Calculated properties

At the DFT-r2SCAN level, TaNb2Au [Cmmm] shows a principal EFG component V_zz at the Au site of -17.4 ×10²¹ V/m², a η_Q(Au) of 0.69, a size of the Au NMR quadrupolar coupling C_Q of 230 MHz and a highest Au NQR frequency of 124 MHz. According to r²SCAN with HSE06 band edges, a Ta vacancy in orthorhombic BiTaO₄ (at the defect's most favorable μ limit) has an E_f(q = +3, E_F = E_VBM) of 3.02 eV.